[r²SCAN] tantalum phosphide TaP (space group I41md), -0.8% uniaxial strain along [110]: E(ε) − E(0) = 1.341 meV/atom, axial stress under uniaxial loading (tensile positive) = -3.323 GPa
[r²SCAN] wurtzite CdTe (space group P63mc), -0.5% uniaxial strain along [0001]: E(ε) − E(0) = 0.148 meV/atom, axial stress under uniaxial loading (tensile positive) = -0.270 GPa